crystal; symmetry; functional; remark; net magnetization [μB per atom]
tetragonal yttrium titanium lead germanide (Y4Ti4Pb3Ge); I4mm; DFT-HSE06; -; 0.2
hexagonal hafnium vanadium carbide (Hf2VC); P63/mmc; SCAN+rVV10; -; 0.4
L11 CuNi; -; DFT (LDA); doubtful; 0.0
cubic intermetallic TiCo7; Fm-3m; DFT-r2SCAN; doubtful; 1.3